## InGaZnO4 (R3m) with W on 6.25% of the Ga sites (7.7×10²⁰ cm⁻³), crystal with Ga and Zn in separate layers, periodic array of neutral dopants, at the undoped r2SCAN lattice, site symmetry 3m, no spin-orbit coupling
TASK on r²SCAN geometries results
remark: not checked against measurements; another form is close in energy, and other methods may prefer it
centroid of the minority-spin W d resonance in the conduction band, measured from the valence band maximum: 5.13 eV
bottom of the minority-spin W d level in the conduction band above the valence band edge: 5.02 eV
highest energy of the minority-spin W d-like states in the conduction band above the top of the valence band: 5.29 eV
occupancy of the minority-spin W d resonance in the conduction band: 0.0 %
percentage of the minority-spin W d level in the conduction band residing on the W atom: 65 %